According to rev-vdW-DF2, an ordered monolayer of C6H6O (R-OH → RO* + ½ H2, R = phenyl) on clean Ir(111) (packing density 3.93 molecules/nm², 2 per supercell) (remark: this kind of calculation missed its lab check; such tilts were far too large; a ring has leant over, and binds through its carbons) has a mean tilt of the tails from the surface normal of 60 degrees. According to rev-vdW-DF2, an ordered monolayer of the phosphonic acid C18H39O3P (R-PO(OH)2 → RPO3H* + H*, R = octadecyl, H* on a surface anion) on bare GaN(10-10) (2.43 molecules per nm², 2 per cell) (remark: this kind of calculation missed its lab check; such tilts were far too large; protons moved, so the layer isn't quite the equation's product) has a mean tilt of the tails from the surface normal of 63.5 degrees.